Calculated properties

* HfMoO₅ [Pm, monoclinic]: DFT-r2SCAN mean atomic volume 13.5 Å³ per atom